CH4* → CH3* + H* on Ru(10-11); RPBE//rev-vdW-DF2 (remark: the reactant is unbound in this method, so this means little); activation barrier from the adsorbed reactant: 0.73 eV
CC(O)O* dissociation into CO2* and C* on Mo(321); r2SCAN+rVV10//rev-vdW-DF2 (remark: the same calculation in rev-vdW-DF2 missed its lab check; the saddle has no imaginary mode on a rigid slab; the barrier may be too low, as DFT didn't follow the whole path); activation barrier from the adsorbed reactant: 1.00 eV